{"formula": "rhombohedral C₂Cl₂HfSc₂", "sg": "#166", "xc": "r2SCAN+rVV10", "cell volume per atom [Å^3/atom]": 16.2}
{"formula": "orthorhombic GeN₂OZn₂", "sg": "#36", "xc": "DFT-r2SCAN", "cell volume per atom [Å^3/atom]": 11.5}